Computed values

- Mg-substituted wurtzite ZnO (75% cation-site substitution), stress-free, one quasi-random Mg36Zn12O48 cell, uniform polarization reversal through the layered hexagonal structure: DFT (LDA) (remark: not checked against measurements) ferroelectric switching barrier 9.4 meV per formula unit, ΔE(reversed − initial), same dopant site occupancy -0.2 meV per formula unit
- reaction Zn(C2H5)(hfac)* → Zn(hfac)* + C2H5* on Ir(111), hfac: hexafluoroacetylacetonate: harmonic transition-state theory on r2SCAN+rVV10//rev-vdW-DF2 (remark: the same calculation in rev-vdW-DF2 missed its lab check on barriers) log10 of the forward rate constant in s⁻¹ at 200 °C 10.9, log10 of the forward rate constant in s⁻¹ at 300 °C 11.2, log10 of the forward rate constant in s⁻¹ at 400 °C 11.4, log10 of the site-normalized backward rate constant in s⁻¹ at unit coverages, 300 °C 9.1, log10 of the reaction probability per gas-surface collision at 300 °C 0.0
- amorphous InGaZnO4 of low density (5.53 g/cm³), O atom (bonded to 3 In and 1 Zn; 2.69 Å from the defect) at an O vacancy (charge 0; the missing O was bonded to 3 In and 1 Ga; nearest metals In at 1.7 Å, Ga at 1.8 Å, In at 2.4 Å, In at 2.6 Å and Zn at 3.3 Å): DFT-r2SCAN (remark: not checked against measurements; a learned potential made the glass; with the core hole its sign may differ) initial-state contribution to the O 1s binding energy shift from the average over O atoms in the defect-free film 0.12 eV, O 1s binding energy shift in the initial-state approximation, relative to the same atom without the defect 0.15 eV
- amorphous oxide with a metal composition of In:Ga:Zn = 10:1:1, In atom (bonded to 5 O; 3.18 Å from the defect) at interstitial H (charge +1; as a hydroxyl; nearest metals In at 2.5 Å, In at 2.6 Å, In at 2.8 Å, In at 2.9 Å and In at 2.9 Å): DFT-r2SCAN (remark: not checked against measurements; a learned potential made the glass; the structure isn't a minimum in HSE06; includes a lasting rearrangement of the glass; without the cell's charged background, about 0.2 eV higher per unit of positive charge; with the core hole its sign may differ) initial-state contribution to the In 1s binding energy shift from the average over In atoms in the defect-free film -0.20 eV, In 1s binding energy shift in the initial-state approximation, relative to the same atom without the defect -0.06 eV
- gas-phase reaction TeH(NEt2) → Te + HNEt2: PBE0-D3(BJ) (remark: not checked against measurements; spin-orbit coupling is treated only roughly) enthalpy of reaction at 298 K 54.6 kJ mol⁻¹, reaction entropy at 298 K and 1 bar 124 J/(mol K)
- N impurity at the (10-13) symmetric tilt boundary with [1-210] tilt axis in hexagonal close-packed Ru, one solute atom per 0.67 nm²: DFT-r2SCAN (remark: this method missed its lab check) impurity segregation energy at the preferred site with respect to an interstitial position in bulk Ru (negative = exothermic) -1.35 eV
- cubic yttrium sesquioxide, substitutional S on the O site (S_O): G0W0@r2SCAN + r2SCAN relaxation energies (remark: an unsure finite-size correction; the host's gap may be too narrow; not converged with the cell's size; not checked against measurements) (6+/4+) thermodynamic transition level above the valence band edge 0.83 eV
- gas-phase dissociation AlMe2(NSi2H6) → AlMe(NSi2H6) + CH3: ωB97M-V//ωB97X-D3(BJ) (remark: not checked against measurements) bond dissociation energy at 0 K 3.68 eV
- tetragonal (P42/nmc) HfO2 doped with Mo on 6.25% of the cation sites and charge-compensating vacancies on 3.12% of the cation sites, stress-free, one quasi-random Hf29Mo2O64 cell: DFT-r2SCAN (remark: not checked against measurements; the tetragonal cell is distorted, and is tetragonal only on average) shortest cell edge in the pseudocubic setting 5.055 Å, intermediate-length cell edge in the pseudocubic setting 5.081 Å, longest pseudocubic lattice parameter 5.226 Å
- Rh(acac)(CO)2 adsorbed on Rh(111) precovered with 1.3 acac per nm², 1.57 nm² cell, acac: acetylacetonate: rev-vdW-DF2 (remark: this method missed its lab check on clean surfaces) surface binding energy of the adsorbate, Eb (negative if bound) -3.21 eV, change in adsorption energy relative to the clean surface (positive = weaker binding) 0.07 eV
- the Σ61 (650)[001] symmetric tilt grain boundary in diamond-cubic Si: DFT-r2SCAN (remark: may depend on the cell's size) r_max of interstitial sites (site centre to nearest nucleus) 2.55 Å
- clean (110) facet of W, reaction Hf(NMe2)4 → C8H23HfN4* + H* (by C-H scission; Hf(NMe2)4 = tetrakis(dimethylamido)hafnium) at a full inhibitor layer of butanoic acid (bound by nPrCOOH → C4H7O* + O* + ½ H2; 4.0 per nm²), less one molecule per cell,, 1.48 nm² cell, gas at 10 Pa: transition-state theory on r2SCAN+rVV10 (remark: not checked against measurements; assumes that the H is carried off; with estimated vibrations) log10 of net reaction events per site per second at 150 °C, disregarding competing reactions 3.9, log10 of net reaction events per site per second at 250 °C, disregarding competing reactions 2.1, log10 of net reaction events per site per second at 350 °C, disregarding competing reactions 0.7
- ferroelectric orthorhombic hafnium(IV) oxide, Si–C defect pair (Si_Hf–C_O), in its lowest form at each charge: DFT-r2SCAN (remark: the supercell may bias an open shell's anisotropy; not checked against measurements) lowest principal elastic dipole moment at charge +1 and EF = Ev (positive sign: defect expands the lattice) -12.0 eV, P2 (principal elastic dipole components ordered P1 ≤ P2 ≤ P3, positive = expansive), q = +1, EF = E_VBM 0.3 eV, largest principal elastic dipole component, q = +1, Fermi level referenced to and set at the VBM (positive sign for lattice dilation) 8.3 eV
- SiO2 on Si0.75Ge0.25(001) coherently strained to Si, Si dangling bond (backed by two Si and one Ge, a model of the Pb1 centre) near the interface, 1.0 Å into the Si0.75Ge0.25 from interface 1, total charge 0, reaction: Si-H + H2O → Si-OH + H2: RPBE (remark: one path at one site in one model; not checked against measurements) Ea (forward) 1.98 eV
- CuAl2 (copper dialuminide) (space group I4/mcm, No. 140), substitutional Ta on the Al site (Ta_Al): PBEsol on r2SCAN geometries (remark: not checked against measurements) Ta impurity formation energy, referenced to bulk Ta and bulk Al 0.54 eV
- gaseous WOBr4, name: tetrabromooxotungsten: binary-encounter-Bethe (BEB) theory on Hartree-Fock orbitals with an ωB97M-V threshold (remark: not checked against measurements; Hartree-Fock's electronic state may differ from DFT's) 100 eV total electron ionisation (EI) cross-section 18.7 Å², 200 eV total electron ionisation (EI) cross-section 14.4 Å², 500 eV total electron ionisation (EI) cross-section 8.33 Å², 1000 eV total electron ionisation (EI) cross-section 5.02 Å²
- MoCp2H2/(CH3)2NNH2 thermal ALD process for Mo on Mo(110), doses: 10 Pa for 2 s then 100 Pa for 10 s, with 5 s purges: a mean-field microkinetic model on rev-vdW-DF2 (worse than guessing on published processes) (remark: this model missed its lab check; the model has no sink for the precursor's carbon, so any that stays limits growth; no growth of Mo, with solid C favoured; that may be false, as this functional puts deposition too far uphill; not yet steady) net number of Mo atoms deposited per unit area per cycle at 100 °C 0.00 atoms/nm²
- single gas-phase pair of neutral C and Cr atoms, lowest electronic state found, the interaction energy over the bare nuclei's repulsion: scalar-relativistic r2SCAN (remark: not checked against measurements) ratio of the interatomic potential to the unscreened nuclear Coulomb repulsion at 0.35 Å 0.147, ratio of the interatomic potential to the unscreened nuclear Coulomb repulsion at 0.4 Å 0.121, ratio of the interatomic potential to the unscreened nuclear Coulomb repulsion at 0.45 Å 0.100, ratio of the interatomic potential to the unscreened nuclear Coulomb repulsion at 0.5 Å 0.0828, ratio of the interatomic potential to the unscreened nuclear Coulomb repulsion at 0.6 Å 0.0539, ratio of the interatomic potential to the unscreened nuclear Coulomb repulsion at 0.7 Å 0.0342
- 180° polarization domain wall on (11-20) in wurtzite-structure ZnS, the armchair inversion boundary, at -4% biaxial strain across the polar axis: HSE06 on r2SCAN+rVV10 geometries (remark: not checked against measurements) domain wall energy per unit area 217.2 mJ/m², barrier to domain-wall propagation by one step, whole wall moving together 171.2 mJ/m²
- the third transition state in the aqueous cleavage of the Ge-Ge bond of GeH(OH)2-GeH3 (a cluster model of germanium) by HF, 3 further explicit waters, etchant at 1 mol/L, associative path; at this point: H transfer: ωB97M-V/SMD//B3LYP-D4 IAO atomic charge at the Ge centre 1.57 e, net atomic charge of the leaving Ge from IAO population analysis -0.15 e
- gas-phase reaction GaEt3 + H2O → GaEt2(OH) + C2H6: CCSD(T)//PBE0-D3(BJ) (remark: not checked against measurements) enthalpy of reaction at 298 K -89.2 kJ mol⁻¹
- otherwise hydrogen-terminated Si(001) 2x1 surface with non-rebonded SB-type steps, reaction CH3* + H* → CH4(g) (recombinative desorption) at two neighbouring atoms of a step's edge (Si-CH3 and Ge-H), 4.73 nm² cell: rev-vdW-DF2//r2SCAN+rVV10 (remark: r2SCAN+rVV10 missed its lab check on barriers; a spin crossing wasn't calculated; a state with two lone dangling bonds may have a lower, spin-polarized form; its electronic state is in doubt) activation energy of the reverse reaction starting from the adsorbed products 0.99 eV
- amorphous oxide with a metal composition of In:Ga:Zn = 1:3:6, O atom (bonded to 3 Ga; 3.43 Å from the defect) at interstitial H (charge -1; as a hydroxyl; nearest metals Zn at 2.5 Å, Ga at 2.5 Å, In at 2.6 Å, Zn at 2.6 Å and Zn at 2.9 Å): DFT-r2SCAN (remark: such values missed their lab check; a learned potential made the glass; metals trap two of the electrons, and in HSE06 such forms are almost never as stable as charge +1; includes a lasting rearrangement of the glass) ¹⁷O quadrupolar coupling constant C_Q 5.62 MHz, η (EFG) 0.61
- alpha-quartz silicon(IV) oxide (space group P3_221, No. 154), substitutional Be on the Si site (Be_Si), charge -2, C2 symmetry, atom: the defect's Be, with 4 O as neighbours: HSE06 at r2SCAN's lattice largest wavenumber from the one-atom partial Hessian (rest of the lattice frozen) 713 1/cm